compound & symmetry & method & remark & optical absorption edge at 1 μm⁻¹ (direct transitions only) [eV] & theoretical absorption onset energy minus bandgap [eV] & optical absorption edge at 10 μm⁻¹ (direct transitions only) [eV] & direct contribution to the absorption coefficient at 589 nm [per μm] & theoretical maximum power conversion efficiency of a 0.5 μm thick solar cell from direct absorption [%] \\
\hline
BaAgMgF₇ & P2₁/c & r2SCAN shifted to the HSE06 gap & - & 2.90 & 0.01 & 3.08 & 0.00 & 4.6 \\
K₆Be₈O₁₁ & P-1 & r2SCAN shifted to the HSE06 gap & - & 5.61 & 0.39 & 7.09 & 0.00 & 0.0 \\
ThPuO₄ & R-3m & r2SCAN shifted to the HSE06 gap & - & 3.40 & 0.44 & 3.48 & 0.00 & 1.5 \\
Na₆W₆O₁₉(SeO₃)₂ & C2 & r2SCAN shifted to the HSE06 gap & - & 3.71 & 0.22 & 4.71 & 0.00 & 0.4 \\
YAgO₂ & P6₃/mmc & r2SCAN shifted to the HSE06 gap & - & 4.70 & 0.85 & 4.76 & 0.00 & 0.0 \\
C₁₂H₁₇NO₅S & P-1 & r2SCAN+rVV10 shifted to the HSE06 gap & - & 5.02 & 0.02 & 5.07 & 0.00 & 0.0 \\
Y2MgMnO6 & P21/c & r2SCAN+U shifted to the HSE06 gap & - & 4.31 & 0.25 & 4.55 & 0.00 & 0.0 \\
C₁₀H₁₄Br₂ClN & P-1 & r2SCAN+rVV10 shifted to the HSE06 gap & - & 4.86 & 0.17 & 4.89 & 0.00 & 0.0 \\
KScSn₂Br₈ & P2/m & r2SCAN+rVV10 shifted to the HSE06 gap & - & 3.04 & 0.08 & 3.38 & 0.00 & 3.9 \\
AgCu₄(AsO₄)₃ & C2/c & r2SCAN shifted to the HSE06 gap & - & 3.41 & 0.06 & 3.55 & 0.00 & 1.7 \\
BeF₂ & P6₂22 & r2SCAN shifted to the HSE06 gap & - & 11.17 & 0.74 & 11.53 & 0.00 & 0.0 \\
Rb₂PtF₆ & P-3m1 & r2SCAN shifted to the HSE06 gap & - & 5.13 & 0.20 & 7.30 & 0.00 & 0.0 \\
DyFeTeO₆ & P-31c & r2SCAN+U shifted to the HSE06 gap & 4f levels left out & 3.92 & 0.05 & 4.60 & 0.00 & 0.1 \\
aravaipaite (Pb₃AlF₉·H₂O) & P-1 & r2SCAN shifted to the HSE06 gap + spin-orbit coupling & - & 5.78 & 0.06 & 6.14 & 0.00 & 0.0 \\
C5H3NO3S & Pna21 & r2SCAN+rVV10 shifted to the HSE06 gap & - & 3.23 & 0.08 & 3.68 & 0.00 & 2.3 \\
Lu₆WO₁₂ & R-3 & r2SCAN shifted to the HSE06 gap & - & 4.43 & 0.09 & 4.86 & 0.00 & 0.0 \\
Ca₂HfH₈ & Imm2 & r2SCAN shifted to the HSE06 gap & - & 3.51 & 0.18 & 3.83 & 0.00 & 1.1 \\
PbGeO₃ & R-3 & r2SCAN shifted to the HSE06 gap & - & 4.46 & 0.61 & 4.88 & 0.00 & 0.0 \\
Fr2Al2Sb2O7 & P-3m1 & r2SCAN shifted to the HSE06 gap & - & 4.84 & 0.08 & 4.93 & 0.00 & 0.0 \\
Ba4Mn3TiO12 & R-3m & r2SCAN+U shifted to the HSE06 gap & - & 3.71 & 0.11 & 3.86 & 0.00 & 0.5 \\
CuMgF₄ & I4/mcm & r2SCAN shifted to the HSE06 gap & - & 5.94 & 0.55 & 5.97 & 0.00 & 0.0 \\
MgSnP₂O₇ & P2₁/c & r2SCAN shifted to the HSE06 gap & - & 4.87 & 0.12 & 4.87 & 0.00 & 0.0 \\
C₃H₅CuN₄S & P2₁/c & r2SCAN+rVV10 shifted to the HSE06 gap & - & 3.79 & 0.01 & 4.05 & 0.00 & 0.3 \\
GaV₃O₉ & C2/c & r2SCAN shifted to the HSE06 gap & - & 4.07 & 0.11 & 4.29 & 0.00 & 0.0 \\
Pb₂ZrF₈ & Pnma & r2SCAN shifted to the HSE06 gap & - & 7.00 & 0.01 & 7.01 & 0.00 & 0.0 \\
RbSrPuBr₆ & P-31c & r2SCAN+rVV10 shifted to the HSE06 gap & - & 5.45 & 1.91 & 6.12 & 0.00 & 0.1 \\
CsCuCdO2 & P2/c & r2SCAN shifted to the HSE06 gap & - & 3.24 & 0.43 & 3.80 & 0.00 & 2.5 \\
C₁₂H₁₀AgN₃O₅ & C2 & r2SCAN+rVV10 shifted to the HSE06 gap & - & 3.29 & 0.02 & 4.66 & 0.00 & 2.1 \\
SrP₂O₆ & C2/c & r2SCAN shifted to the HSE06 gap & - & 8.24 & 0.65 & 9.04 & 0.00 & 0.0 \\
KWO2F3 & Imma & r2SCAN shifted to the HSE06 gap & - & 6.00 & 0.21 & 6.09 & 0.00 & 0.0 \\
C₅H₁₁NO & Fdd2 & r2SCAN+rVV10 shifted to the HSE06 gap & - & 6.27 & 0.10 & 6.50 & 0.00 & 0.0 \\
C₂₆H₂₄CuF₂N₄O₈ & P-1 & r2SCAN+rVV10 shifted to the HSE06 gap & - & 4.26 & 0.38 & 5.37 & 0.00 & 0.0 \\